First-principles data

DFT-r2SCAN run on Sc4SiSeS2 (P2/m) finished: main component Vzz of the EFG tensor at Si = 0.50 ×10²¹ V/m², asymmetry parameter η of the Si EFG tensor = 0.48, main component Vzz of the EFG tensor at Se = 1.83 ×10²¹ V/m², asymmetry parameter η of the Se EFG tensor = 0.39
r2SCAN+rVV10 run on monoclinic CuMnTe4 (P2/m) finished: main component Vzz of the EFG tensor at Cu = 1.17 ×10²¹ V/m², asymmetry parameter η of the Cu EFG tensor = 0.55, magnitude of the Cu quadrupole coupling constant = 6.24 MHz, highest NQR transition frequency for Cu = 3.27 MHz, main component Vzz of the EFG tensor at Mn = 0.77 ×10²¹ V/m², asymmetry parameter η of the Mn EFG tensor = 0.99